Calculated properties

Fe<sub>2</sub>CuGe<sub>2</sub> (space group Pmma) by r2SCAN meta-GGA => permittivity at 633 nm (ε1) 13, permittivity at 633 nm (ε2) 23
La<sub>2</sub>PdZn<sub>5</sub> (space group Cmcm) by r2SCAN meta-GGA => permittivity at 633 nm (ε1) -9.7, permittivity at 633 nm (ε2) 16
La<sub>5</sub>Rh<sub>2</sub>Ga<sub>5</sub> (space group C2/m) by r2SCAN meta-GGA => permittivity at 633 nm (ε1) -3.1, permittivity at 633 nm (ε2) 17
Sr<sub>4</sub>Zn<sub>3</sub>In (space group I4/mmm) by r2SCAN meta-GGA => permittivity at 633 nm (ε1) -7.3, permittivity at 633 nm (ε2) 13
La<sub>2</sub>Ir (space group Pnma) by r2SCAN meta-GGA => permittivity at 633 nm (ε1) -4.5, permittivity at 633 nm (ε2) 12
HfNi4As2 (space group P42/mnm) by r2SCAN meta-GGA => permittivity at 633 nm (ε1) 1.3, permittivity at 633 nm (ε2) 13
La<sub>3</sub>Rh<sub>4</sub>Sn<sub>4</sub> (space group Immm) by r2SCAN meta-GGA => permittivity at 633 nm (ε1) 1.0, permittivity at 633 nm (ε2) 19
Sr<sub>4</sub>Pd<sub>5</sub>ZnP<sub>6</sub> (space group Immm) by r2SCAN meta-GGA => permittivity at 633 nm (ε1) 3.2, permittivity at 633 nm (ε2) 11
ScZnGaSi (space group Pmmm) by r2SCAN meta-GGA => permittivity at 633 nm (ε1) -4.4, permittivity at 633 nm (ε2) 36
Ti6CrIr5 (space group Cmmm) by r2SCAN meta-GGA => permittivity at 633 nm (ε1) 9.8, permittivity at 633 nm (ε2) 36
CaSc<sub>2</sub>Au<sub>4</sub>Al (space group R-3m) by r2SCAN meta-GGA => permittivity at 633 nm (ε1) -8.1, permittivity at 633 nm (ε2) 18
Y<sub>2</sub>Ni<sub>4</sub>SbAs<sub>3</sub> (space group P-4m2) by r2SCAN meta-GGA => permittivity at 633 nm (ε1) 3.1, permittivity at 633 nm (ε2) 18
Sc3Ge2S (space group Immm) by r2SCAN meta-GGA => permittivity at 633 nm (ε1) 3.2, permittivity at 633 nm (ε2) 11
TaAlSi (space group Fdd2) by r2SCAN meta-GGA => permittivity at 633 nm (ε1) 11, permittivity at 633 nm (ε2) 22
V2Os2Al (space group I4/mmm) by r2SCAN meta-GGA => permittivity at 633 nm (ε1) 27, permittivity at 633 nm (ε2) 27
ZrAuAl<sub>2</sub> (space group Cmcm) by r2SCAN meta-GGA => permittivity at 633 nm (ε1) 1.8, permittivity at 633 nm (ε2) 21
SnGeAsP (space group P3m1) by r2SCAN+rVV10 => permittivity at 633 nm (ε1) 19, permittivity at 633 nm (ε2) 21
LaAu<sub>7</sub>Ga<sub>5</sub> (space group Imm2) by r2SCAN meta-GGA => permittivity at 633 nm (ε1) -20, permittivity at 633 nm (ε2) 21
Y<sub>6</sub>Rh<sub>5</sub>Pt (space group Cmmm) by r2SCAN meta-GGA => permittivity at 633 nm (ε1) -5.7, permittivity at 633 nm (ε2) 9.1
Sc<sub>2</sub>SiSe (space group P4/mmm) by r2SCAN meta-GGA => permittivity at 633 nm (ε1) 5.4, permittivity at 633 nm (ε2) 12
ZrIr<sub>6</sub>Zn<sub>5</sub> (space group Cmmm) by r2SCAN meta-GGA => permittivity at 633 nm (ε1) 2.8, permittivity at 633 nm (ε2) 16
Zr5PtZn4 (space group P4/mmm) by r2SCAN meta-GGA => permittivity at 633 nm (ε1) 1.6, permittivity at 633 nm (ε2) 24
La<sub>6</sub>Sb<sub>2</sub>AsSe<sub>3</sub> (space group C2/m) by r2SCAN+rVV10 => permittivity at 633 nm (ε1) 7.5, permittivity at 633 nm (ε2) 4.0
ScCoRuAl (space group F-43m) by r2SCAN meta-GGA => permittivity at 633 nm (ε1) -1.8, permittivity at 633 nm (ε2) 11